Calculated properties

r²SCAN+rVV10 gives a slab model of the tetragonal ZrO₂ (112) surface (P42/nmc, free-standing, 8 cation layers) (indexed on a 3.6 × 3.6 × 5.2 Å cell, with 3 NH3 taken up on each face per 37 Å² cell) (remark: not checked against measurements; it may have no barrier to the lower form; only metastable) a mean surface M–(μ_1-NH₂) distance of 2.15 Å, a ⟨q_Bader⟩ of μ_1-NH₂ at the surface of -0.65 e, an average Bader charge q of non-cation-bound NH₃ at the surface of -0.02 e, a mean surface M–(μ_1-NH₃) distance of 2.35 Å, a ⟨q_Bader⟩ of μ_1-NH₃ at the surface of 0.04 e and a ⟨dM–O⟩ for surface μ_3-O of 2.13 Å.